1. ZnPt9Ti2 (No. 123), V(Pt) (q = 0) center (site 1 of 4), 24-atom host supercell, chemical potentials taken from the elemental phases: r2SCAN meta-GGA formation energy 1.73 eV
2. Ir4TiLa2Ge3 (No. 115), V(Ir) (q = 0) center (site 2 of 3), 30-atom host supercell, chemical potentials taken from the elemental phases: r2SCAN meta-GGA formation energy 1.79 eV
3. lutetium fluoride (No. 221), Li(i) (q = 0) center, Lu-rich limit, 32-atom supercell: DFT (PBEsol) formation energy 0.89 eV
4. Pb4SSe3 (No. 25), Cu(i) (q = 0) center, 32-atom host supercell, chemical potentials taken from the elemental phases: r²SCAN+rVV10 formation energy 1.35 eV